According to rev-vdW-DF2, the band of the O-H stretch of weakly hydrogen-bonded OH bonded to Si (one mode per cell) at the reacting site before the step O-H* + SiH2I2 → O-SiH2I* + HI on α-cristobalite SiO₂(101) surface with 4.9 single silanol groups per nm² (cell area 1.6 nm²) has an average length of the stretching bonds of 0.981 Å.
According to DFT-PBEsol, the band of the symmetric N-H stretch of NH2 bonded to Si (the lower in wavenumber of 2 such; one mode per cell) at the reacting site after the step N-H* + MoO2Cl2 → N-MoO2Cl* + HCl on dimerized Si(100)-(2×1) slab with one Si–NH₂ and one Si–H bond per dimer (all Si–NH₂ on the same side of the row) (cell area 1.2 nm²) (remark: the product may have lower forms) has an average length of the stretching bonds of 1.026 Å.